{"compound": "Zn2IrY8(110) surface", "space_group": "C2/m, no. 12", "system": "4.8 Å slab", "method": "r²SCAN", "mean NN distance [Å]": 2.705, "slab thickness between the outermost nuclei [Å]": 3.756, "shortest interatomic distance [Å]": 2.434}
{"compound": "Nb2Ta4C3", "space_group": "P31m, no. 157", "system": "neutral tantalum-on-niobium antisite defect (Ta_Nb), 27-site supercell, all Δμ = 0 relative to the elemental phases", "method": "PET-OMAD-S (machine-learned potential)", "formation enthalpy [eV]": -0.14}
{"compound": "Y5PdAl4", "space_group": "P4/mmm", "system": "(110) surface, 5.0 Å film", "method": "GGA-PBEsol", "surface energy σ [J/m^2]": 1.19}
{"compound": "ZnPd9Zr2", "space_group": "P4/mmm, no. 123", "system": "tantalum dopant on a zirconium site (Ta_Zr), 1/4 substitution", "method": "PET-OMAD-S (machine-learned potential)", "substitutional energy [eV]": 1.12}
{"compound": "CoAsO4(110) surface", "space_group": "Imma, no. 74", "system": "8.0 Å slab", "method": "HSE12", "ionization potential [eV]": 8.28}
{"compound": "Hf4Zr3C7", "space_group": "R-3m", "system": "neutral Zr vacancy (site 1 of 2), 42-atom cell", "method": "r2SCAN+SOC", "N(E) within ~0.4 eV of EF [states/eV per atom]": 0.257}
{"compound": "BiSrBaF2", "space_group": "I4mm, no. 107", "system": "neutral fluorine self-interstitial (F_i), 25-site supercell, all Δμ = 0 relative to the elemental phases", "method": "PET-MAD-S 1.6 (machine-learned potential)", "formation enthalpy [eV]": -4.48}
{"compound": "Al3CuZr3Si2", "space_group": "P31m, no. 157", "system": "neutral zirconium-on-copper antisite defect (Zr_Cu), cell size N_atoms = 54", "method": "r2SCAN+SOC", "N(E) within ~0.4 eV of EF [states/eV per atom]": 0.473}
{"compound": "Ga2ZnAu2La(11-20) surface", "space_group": "P-3m1, no. 164", "system": "4.4 Å slab", "method": "GGA-PBEsol", "N(E) within ~0.2 eV of EF [states/eV per atom]": 0.628}
{"compound": "Sn2PtLa2(010) surface", "space_group": "C2/m, no. 12", "system": "4.6 Å slab", "method": "rev-vdW-DF2", "N(E) within ~0.2 eV of EF [states/eV per atom]": 0.699}
{"compound": "BiSnSc4N2", "space_group": "P-6m2, no. 187", "method": "LDA", "N(E) within ~0.4 eV of EF [states/eV per atom]": 0.442}
{"compound": "AlTlCu2Se4", "space_group": "I-4, no. 82", "system": "tin dopant on an aluminum site (Sn_Al), 1/4 substitution", "method": "r²SCAN", "cell parameter a [Å]": 5.777, "unit-cell edge length c [Å]": 11.60, "doped-site bond distance d_avg, averaged over the 4 nearest neighbours [Å]": 2.604, "change in average atomic volume [%]": 2.526}
{"compound": "Mg3Zn2Sn", "space_group": "P4/mmm", "system": "(110) surface, 11.7 Å film", "method": "LDA", "remark": "doubtful: it includes the strain energy of another functional's geometry", "surface energy σ [J/m^2]": 0.79}
{"compound": "Bi3Pd2Sr2(100) surface", "space_group": "C2/m, no. 12", "system": "5.3 Å slab", "method": "GGA-PBEsol", "N(E) within ~0.2 eV of EF [states/eV per atom]": 0.330}
{"compound": "Sc6GeAs2Te3", "space_group": "P-1, no. 2", "system": "neutral germanium-on-scandium antisite defect (Ge_Sc) (next to 3 As and 3 Te), 36-site supercell, all Δμ = 0 relative to the elemental phases", "method": "optB88-vdW", "remark": "doubtful: it includes the strain energy of another functional's geometry", "formation enthalpy [eV]": 2.87}
{"compound": "CuAuBa2As2", "space_group": "P-6m2, no. 187", "method": "r²SCAN", "mean atomic volume [A^3/atom]": 26.5}
{"compound": "Co3Nb(100) surface", "space_group": "Pmmn, no. 59", "system": "8.2 Å slab", "method": "GGA-PBEsol", "net magnetization [μB/atom]": 0.61}
{"compound": "MgScAu4Al2", "space_group": "R-3m", "system": "neutral Al-on-Au antisite (next to 4 Al, 6 Au, 3 Mg and 1 Sc), 32-atom cell, from the pure elements", "method": "r2SCAN+rVV10", "remark": "doubtful: it includes the strain energy of another functional's geometry", "formation enthalpy [eV]": 0.70}
{"compound": "perovskite bismuth indate(100) surface", "space_group": "Pna2_1, no. 33", "system": "11.9 Å slab", "method": "HSE06", "calculated smallest valence-to-conduction band gap at the same k-point [eV]": 3.695}
{"compound": "Sn2TaS4Se2", "space_group": "P1, no. 1", "system": "neutral selenium-site vacancy (V_Se) (next to 1 Sn and 2 Ta), cell size N_atoms = 36", "method": "rVV10", "N(E) within ~0.4 eV of EF [states/eV per atom]": 0.326}
{"compound": "CuYP(11-20) surface", "space_group": "P-6m2, no. 187", "system": "7.8 Å slab", "method": "HSE06", "E_vac − EF [eV]": 3.78}
{"compound": "CuCdSi2P4", "space_group": "I-4, no. 82", "method": "HSE06", "calculated energy gap [eV]": 0.00}
{"compound": "ordered CdS0.5Se0.5(110) surface", "space_group": "I4_1/amd, no. 141", "system": "7.8 Å slab", "method": "optB86b-vdW", "remark": "doubtful: the gap is so narrow that the bands may be crossed or inverted", "calculated smallest valence-to-conduction band gap at the same k-point [eV]": 0.121}
{"compound": "Cd3Mg2S3Te2(11-20) surface", "space_group": "R3m, no. 160", "system": "8.5 Å slab", "method": "SCAN+rVV10", "calculated energy gap [eV]": 1.92}
{"compound": "RhIrTa", "space_group": "P6_3/mmc, no. 194", "system": "neutral iridium-on-tantalum antisite defect (Ir_Ta), cell size N_atoms = 36", "method": "GGA-PBEsol", "N(E) within ~0.4 eV of EF [states/eV per atom]": 0.764}
{"compound": "PdSr2(101) surface", "space_group": "I4/mcm, no. 140", "system": "7.6 Å slab", "method": "r²SCAN", "remark": "doubtful: the cell's symmetry or starting geometry may have kept it from a lower structure", "mean NN distance [Å]": 3.076, "slab thickness between the outermost nuclei [Å]": 6.052, "shortest interatomic distance [Å]": 2.962}
{"compound": "InZnAsSe(11-20) surface", "space_group": "R3m, no. 160", "system": "4.2 Å slab", "method": "HSE06", "mean NN distance [Å]": 2.453, "slab thickness between the outermost nuclei [Å]": 2.890, "shortest interatomic distance [Å]": 2.411}
{"compound": "GaIn6Mg5(001) surface", "space_group": "Immm, no. 71", "system": "20.2 Å slab", "method": "r²SCAN", "calculated energy gap [eV]": 0.00}
{"compound": "Mo6PtAl", "space_group": "P-4m2", "system": "neutral Mo-on-Pt antisite, 32-atom cell", "method": "GGA-PBEsol", "N(E) within ~0.4 eV of EF [states/eV per atom]": 0.709}
{"compound": "Pt3Na3K3SbTe5", "space_group": "Cm, no. 8", "system": "near pair", "method": "PET-OMat-S+D3(BJ) (machine-learned potential)", "energy change ΔE on forming the pair from isolated defects [eV]": -0.010}
{"compound": "Nb2Ti2CN3(010) surface", "space_group": "C2/m, no. 12", "system": "6.1 Å slab", "method": "HSEsol", "E_vac − EF [eV]": 3.49}
{"compound": "Cu3KRb2AsP", "space_group": "R3m, no. 160", "method": "HSE06", "mass density [g cm⁻³]": 3.955, "mean NN distance [Å]": 2.747, "cell parameter a [Å]": 6.007, "unit-cell edge length c [Å]": 20.42, "mean separation ⟨d⟩ between arsenic and its 3 closest neighbors [Å]": 2.355, "mean separation ⟨d⟩ between phosphorus and its 3 closest neighbors [Å]": 2.245}